Calculated properties

AsIrLa4Se2 in P2/m by r²SCAN+rVV10 => 11 component of the elastic stiffness tensor in Voigt notation 128 GPa, 12 component of the elastic stiffness tensor in Voigt notation 40.6 GPa, 13 component of the elastic stiffness tensor in Voigt notation 52.6 GPa, 22 component of the elastic stiffness tensor in Voigt notation 111 GPa, 23 component of the elastic stiffness tensor in Voigt notation 47.0 GPa, 33 component of the elastic stiffness tensor in Voigt notation 105 GPa
HgS4Zn3 in P-43m by r²SCAN => 11 component of the elastic stiffness tensor in Voigt notation 95.9 GPa, 12 component of the elastic stiffness tensor in Voigt notation 61.6 GPa, 44 component of the elastic stiffness tensor in Voigt notation 38.6 GPa
Ca2GaIr2 in C2/c by r²SCAN => 46 component of the elastic stiffness tensor in Voigt notation 2.2 GPa
Zn2Mn(PO4)2 in P21/c by r²SCAN+U => 46 component of the elastic stiffness tensor in Voigt notation 0.1 GPa
Cu3Ga6Y2 in P-62m by r²SCAN => 11 component of the elastic stiffness tensor in Voigt notation 154 GPa, 12 component of the elastic stiffness tensor in Voigt notation 61.2 GPa, 13 component of the elastic stiffness tensor in Voigt notation 74.5 GPa, 33 component of the elastic stiffness tensor in Voigt notation 121 GPa, 44 component of the elastic stiffness tensor in Voigt notation 30.6 GPa
Sr3(AsO4)2 (strontium arsenate) in R-3m by r²SCAN => 11 component of the elastic stiffness tensor in Voigt notation 141 GPa, 12 component of the elastic stiffness tensor in Voigt notation 55.0 GPa, 13 component of the elastic stiffness tensor in Voigt notation 60.0 GPa, 33 component of the elastic stiffness tensor in Voigt notation 210 GPa, 44 component of the elastic stiffness tensor in Voigt notation 38.9 GPa, 14 component of the elastic stiffness tensor in Voigt notation -5.0 GPa
RhCu2Zn6 in C2/m by r²SCAN => 46 component of the elastic stiffness tensor in Voigt notation 5.7 GPa
PdPt2Ta in Pmmn by r²SCAN => 11 component of the elastic stiffness tensor in Voigt notation 434 GPa, 12 component of the elastic stiffness tensor in Voigt notation 166 GPa, 13 component of the elastic stiffness tensor in Voigt notation 195 GPa, 22 component of the elastic stiffness tensor in Voigt notation 456 GPa, 23 component of the elastic stiffness tensor in Voigt notation 182 GPa, 33 component of the elastic stiffness tensor in Voigt notation 432 GPa
B6Ta3Ti2 in Cmmm by r²SCAN => 44 component of the elastic stiffness tensor in Voigt notation 243 GPa, 55 component of the elastic stiffness tensor in Voigt notation 278 GPa, 66 component of the elastic stiffness tensor in Voigt notation 228 GPa
C2SSc4Sn in P-6m2 by r²SCAN => 11 component of the elastic stiffness tensor in Voigt notation 230 GPa, 12 component of the elastic stiffness tensor in Voigt notation 65.6 GPa, 13 component of the elastic stiffness tensor in Voigt notation 48.7 GPa, 33 component of the elastic stiffness tensor in Voigt notation 230 GPa, 44 component of the elastic stiffness tensor in Voigt notation 71.4 GPa
Pt2SSe3Y6 in C2/m by r²SCAN => 11 component of the elastic stiffness tensor in Voigt notation 127 GPa, 12 component of the elastic stiffness tensor in Voigt notation 46.4 GPa, 13 component of the elastic stiffness tensor in Voigt notation 51.4 GPa, 22 component of the elastic stiffness tensor in Voigt notation 126 GPa, 23 component of the elastic stiffness tensor in Voigt notation 53.1 GPa, 33 component of the elastic stiffness tensor in Voigt notation 121 GPa
moganite (silica) by r²SCAN => 44 component of the elastic stiffness tensor in Voigt notation 23.0 GPa, 55 component of the elastic stiffness tensor in Voigt notation 39.1 GPa, 66 component of the elastic stiffness tensor in Voigt notation 21.8 GPa, 15 component of the elastic stiffness tensor in Voigt notation 1.8 GPa, 25 component of the elastic stiffness tensor in Voigt notation -0.3 GPa, 35 component of the elastic stiffness tensor in Voigt notation 15.0 GPa
Ba8PdRh3 in R-3m by r²SCAN+rVV10 => 11 component of the elastic stiffness tensor in Voigt notation 32.9 GPa, 12 component of the elastic stiffness tensor in Voigt notation 12.4 GPa, 13 component of the elastic stiffness tensor in Voigt notation 8.9 GPa, 33 component of the elastic stiffness tensor in Voigt notation 10.3 GPa, 44 component of the elastic stiffness tensor in Voigt notation 5.8 GPa, 14 component of the elastic stiffness tensor in Voigt notation 2.0 GPa
Bi6TiV2O16 in C2 by r²SCAN => 46 component of the elastic stiffness tensor in Voigt notation 4.5 GPa
Au4BiCa3 in R-3m by r²SCAN => 11 component of the elastic stiffness tensor in Voigt notation 85.7 GPa, 12 component of the elastic stiffness tensor in Voigt notation 50.0 GPa, 13 component of the elastic stiffness tensor in Voigt notation 37.8 GPa, 33 component of the elastic stiffness tensor in Voigt notation 84.5 GPa, 44 component of the elastic stiffness tensor in Voigt notation 17.0 GPa, 14 component of the elastic stiffness tensor in Voigt notation -5.9 GPa
Sc3HfGeSi7 in Pmm2 by r²SCAN => 44 component of the elastic stiffness tensor in Voigt notation 89.1 GPa, 55 component of the elastic stiffness tensor in Voigt notation 99.6 GPa, 66 component of the elastic stiffness tensor in Voigt notation 115 GPa